{"formula": "ScRh3Si7", "sg": "R-3c, rhombohedral", "case": "Si-site Ge (8-fold site), 1-in-28 replacement", "xc": "r2SCAN meta-GGA", "unit cell dimension a [Å]": 7.535, "c [Å]": 19.66, "average distance from the dopant site to its 8 nearest neighbors [Å]": 2.618, "volumetric strain based on volume per atom [%]": 0.410}
{"formula": "copper indium telluride", "sg": "R3m, rhombohedral", "xc": "r2SCAN meta-GGA", "unit cell dimension a [Å]": 4.394, "c [Å]": 21.73}
{"formula": "Co5Pt2Pd", "sg": "Pmm2", "case": "Au substituting for Pt (next to 6 Co, 4 Pd and 2 Pt), 1 in 8", "xc": "DFT (PBEsol)", "unit cell dimension a [Å]": 3.695, "cell parameter along the b axis [Å]": 3.703, "c [Å]": 7.202, "average distance from the dopant site to its 12 nearest neighbors [Å]": 2.686, "volumetric strain based on volume per atom [%]": 0.445}
{"formula": "HfZrSn2S8", "sg": "C2/m", "case": "Cl substituting for S (next to 1 Hf, 1 Sn and 1 Zr), 1 in 32", "xc": "r2SCAN meta-GGA", "unit cell dimension a [Å]": 12.89, "cell parameter along the b axis [Å]": 7.354, "c [Å]": 7.352, "average distance from the dopant site to its 3 nearest neighbors [Å]": 2.801, "volumetric strain based on volume per atom [%]": 0.878}
{"formula": "Au2ZnGa2", "sg": "P63/mmc, hexagonal", "xc": "r2SCAN meta-GGA", "unit cell dimension a [Å]": 4.042, "c [Å]": 13.13}
{"formula": "ScAsO3", "sg": "R3m, rhombohedral", "xc": "HSE06 hybrid DFT", "unit cell dimension a [Å]": 5.744, "c [Å]": 7.676, "theoretical density [g/cm3]": 3.813, "avg. NN distance rNN [Å]": 1.849, "avg. distance from As to its 3 NNs [Å]": 1.803}
{"formula": "NiAs-type molybdenum mononitride", "sg": "P63/mmc, hexagonal", "xc": "r2SCAN meta-GGA", "unit cell dimension a [Å]": 2.846, "c [Å]": 5.677, "theoretical density [g/cm3]": 9.169, "avg. NN distance rNN [Å]": 2.171, "avg. distance from Mo to its 6 NNs [Å]": 2.171, "observed": "MoN (hexagonal): density = 9.18 g/cm³ (theoretical (full) density)"}
{"formula": "orthorhombic AgCNS", "sg": "Pnnm, orthorhombic", "case": "Ag-site Bi, 1-in-8 replacement", "xc": "DFT (PBEsol)", "unit cell dimension a [Å]": 7.644, "cell parameter along the b axis [Å]": 10.79, "c [Å]": 3.997, "⟨dNN⟩ at the dopant site [Å]": 2.356, "volumetric strain based on volume per atom [%]": 4.238}
{"formula": "MgMoF6", "sg": "P-31c, trigonal", "case": "Mo-site vanadium, 1-in-6 replacement", "xc": "r2SCAN meta-GGA", "unit cell dimension a [Å]": 4.960, "c [Å]": 9.400, "volumetric strain based on volume per atom [%]": -1.230}
{"formula": "rock-salt zirconium nitride", "sg": "Fm-3m, cubic", "xc": "r2SCAN meta-GGA", "unit cell dimension a [Å]": 4.586, "observed": "a = 4.6 Å (fcc)"}
{"formula": "Mg3PdAl3Ge2", "sg": "P-62m, hexagonal", "xc": "r2SCAN meta-GGA", "unit cell dimension a [Å]": 6.733, "c [Å]": 4.016}
{"formula": "In4SiS4", "sg": "Cc, monoclinic", "case": "In-site Mg (site 3 of 4), 1-in-16 replacement", "xc": "DFT (PBEsol)", "unit cell dimension a [Å]": 13.55, "cell parameter along the b axis [Å]": 10.66, "c [Å]": 6.572, "average distance from the dopant site to its 3 nearest neighbors [Å]": 2.502, "volumetric strain based on volume per atom [%]": -1.011}